Calculated properties

crystal	case	theory	remark	result
amorphous InGaZnO$_4$ capped with amorphous Al$_2$O$_3$	O vacancy (charge 0; 0.2 Å into the amorphous InGaZnO4 from the interface; nearest its centre are Ga at 1.5 Å, Zn at 1.6 Å and Al at 2.2 Å) in a stack	PBEsol on HSE06 geometries	atoms' shifts narrowly missed their lab check; one small model of the interface	initial-state shift in the 1s binding energy of one oxygen atom caused by the defect centered 3.2 Å away -0.46 eV; defect-induced O 1s core-level binding energy shift (initial-state approximation, single atom at 3.4 Å from the defect centre, lower-valued of 2 groups there) -0.09 eV; change in O 1s binding energy on introducing the defect (initial-state model, single atom, higher in value of 2 kinds of site 3.4 Å from the defect centre) -0.03 eV; initial-state shift in the 2p binding energy of one zinc atom caused by the defect centered 3.6 Å away 0.11 eV; initial-state shift in the 1s binding energy of one oxygen atom caused by the defect centered 3.8 Å away 0.32 eV
amorphous InGaZnO$_4$ capped with amorphous SiO$_2$	O vacancy with added H (charge +3; 3.0 Å into the amorphous InGaZnO4 from the interface; nearest its centre are H at 0.0 Å, O at 1.0 Å and Zn at 2.4 Å) in a stack	PBEsol on HSE06 geometries	atoms' shifts narrowly missed their lab check; one small model of the interface; includes a wider rearrangement of the stack; an unsure alignment; atoms move off their sites; the passivant doesn't stay bonded at the defect	initial-state shift in the 1s binding energy of one oxygen atom caused by the defect centered 1.0 Å away 0.99 eV; initial-state shift in the 2p binding energy of one zinc atom caused by the defect centered 2.4 Å away 0.12 eV; initial-state shift in the 2p binding energy of one zinc atom caused by the defect centered 2.5 Å away 0.48 eV; initial-state shift in the 1s binding energy of one oxygen atom caused by the defect centered 2.6 Å away 0.24 eV; initial-state shift in the 3d binding energy of one indium atom caused by the defect centered 2.7 Å away 0.92 eV; defect-induced initial-state O 1s binding-energy shift for one atom 3.0 Å from the defect center (3rd highest value among 3 site types at that distance) -0.60 eV